compound  case  theory  remark  activation barrier from the separately adsorbed reactants [eV]
conversion of surface-bound cyclo[CCHCH(O)CHCH] to cyclo[CCCH(O)CHCH] by O adatoms, with OH* as co-product, on Ru(10-11)  -  optB88-vdW//rev-vdW-DF2  the same calculation in rev-vdW-DF2 missed its lab check; the barrier may be too low, as DFT didn't follow the whole path  1.73
reaction MoCp2Cl2* + Si* → MoCp2Cl* + SiCl* on Mo(110)  -  rev-vdW-DF2  this method missed its lab check; the barrier may be too low, as DFT didn't follow the whole path; the barrier may be far too high, as the path may not begin at the reactant's lowest pose  1.34
reaction Rh(acac)3* + H* → Rh(acac)2* + Hacac* on Rh(111)  Hacac: acetylacetone (enol), acac: acetylacetonate  rev-vdW-DF2  this method missed its lab check; only an estimate, as no saddle converged  1.58
the reaction Ir(acac)3* + O* → Ir(CH3C(O)CC(CH3)O)(acac)2* + OH* on Ir(111) precovered with 5.0 O per nm²  1.61 nm² cell, acac: acetylacetonate  r²SCAN+rVV10//rev-vdW-DF2  the same calculation in rev-vdW-DF2 missed its lab check on clean surfaces' barriers; the barrier may be too high, as the path starts above the reactants' lowest state  1.30